Computed values

HgInPSe in R3m, #160 by SOGGA → formation energy -0.19 eV atom⁻¹
ZnAl2GeN4 in I-42m, #121 by PBEsol → calculated bandgap energy 2.82 eV
CaLa2Nb2O9 in I4/mmm by PBE0 → calculated direct band gap 4.005 eV
FeCl2F6 in R-3, #148 by rev-vdW-DF2 → V/N 14.9 Å³ per atom
MgHg2Zn3Te6 in Pmm2, at 2 GPa by GLLB-SC → electron effective mass 0.08 m0
BaAl2SnO6 in P4/mmm, #123, P = 4 GPa by BEEF-vdW → V/N 10.9 Å³ per atom
PdAgZnGa in F-43m, #216 by PET-OMat-S (machine-learned potential) → formation energy -0.28 eV atom⁻¹
ScInSe2 in P-3m1, on the lattice of ScInTe2 by PET-MAD-S 1.6 (machine-learned potential) → G_VRH 15.93 GPa, polycrystalline Young's modulus (Hill) 38.30 GPa, c11 51.37 GPa, c12 9.30 GPa, c13 6.56 GPa, c33 46.08 GPa
C36H30N4 in P-1, #2, P = 2 GPa by B1WC → calculated bandgap energy 1.40 eV
titanium monophosphide (TiP) in Fm-3m, #225, lattice parameters set to ScP values by PBEsol → c44 48.95 GPa, ν (Hill average) 0.162, longitudinal sound speed in the polycrystalline material 6.085 km s⁻¹, vt (polycrystal) 3.863 km s⁻¹, elastic Debye temperature θD 481.6 K
Zr3NiO in Cmcm, #63, +2.25% isotropic strain within the (010) plane by MACE-MPA-0 (machine-learned potential) → total energy per atom referenced to zero strain 9.726 meV per atom, average in-plane normal stress (+ tensile, − compressive) 3.964 GPa
6H-ZnS in P63mc, +1.5% uniaxial strain along [11-20] by Stillinger-Weber (force field) → total energy per atom referenced to zero strain 0.805 meV per atom, axial stress under uniaxial loading (tensile positive) 0.912 GPa